DFT results

Within r²SCAN+SOC, Zn substituting for Ga in LaRhPdGa2 (I-4m2) (1 in 10) is found to have a near-Fermi-level density of states (DOS, window half-width ≈ 0.4 eV) of 0.578 states/eV per atom. A Si-on-W substitution (SiW) (site 2 of 2) in gamma-tungstia (1 out of 8) was studied in DFT-r2SCAN, where its total spin moment m_s of the cell equals 2 μB and its largest atomic spin magnetic moment equals 0.708 μB.